Simulation summary

According to DFT-r2SCAN, Al2Zr2GeO6(BO3)2 (space group C2) has a modulus of rigidity (G) of 118 GPa and an E of 300 GPa. At the DFT-r2SCAN level, layered perovskite neodymium dititanate shows a modulus of rigidity (G) of 79 GPa and an E of 202 GPa. At the r2SCAN+rVV10 level, Rb5PdO2Te (space group P4/mmm) shows a modulus of rigidity (G) of 8 GPa and an E of 21 GPa. At the r2SCAN+rVV10 level, ZnGa2GeP4 (space group I-42m) shows a modulus of rigidity (G) of 57 GPa and an E of 140 GPa. At the r2SCAN+U level, NaMnInF6 (space group P42nm) shows a modulus of rigidity (G) of 25 GPa and an E of 66 GPa. At the r2SCAN+rVV10 level, Tl2MoS4 (space group Pnma) shows a modulus of rigidity (G) of 8 GPa and an E of 22 GPa. At the DFT-r2SCAN level, W2MoB6 (space group Cmcm) shows a modulus of rigidity (G) of 265 GPa and an E of 620 GPa. At the DFT-r2SCAN level, Ga2TaNb3O12 (space group C2/m) shows a modulus of rigidity (G) of 108 GPa and an E of 281 GPa. According to r2SCAN+rVV10, Ga2GeAs2 (space group Imm2) has a modulus of rigidity (G) of 49 GPa and an E of 119 GPa. According to DFT-r2SCAN, ZrTi4Sn3O16 (space group Pc) has a modulus of rigidity (G) of 83 GPa and an E of 217 GPa. At the r2SCAN+rVV10 level, KAg3Sn4Si6As12 (space group R3m) shows a modulus of rigidity (G) of 27 GPa and an E of 68 GPa. At the DFT-r2SCAN level, MnRuSn (space group F-43m) shows a modulus of rigidity (G) of 36 GPa and an E of 98 GPa. According to r2SCAN+rVV10, TaNbPo4Te2 (space group Amm2) has a modulus of rigidity (G) of 25 GPa and an E of 62 GPa. At the DFT-r2SCAN level, CaPr3Zn2 (space group P4/mmm) shows a modulus of rigidity (G) of 23 GPa and an E of 57 GPa. According to DFT-r2SCAN, Li3Pd4Be16Al (space group I-42m) has a modulus of rigidity (G) of 113 GPa and an E of 261 GPa. According to DFT-r2SCAN, Re6CN (space group P-6m2) has a modulus of rigidity (G) of 226 GPa and an E of 571 GPa.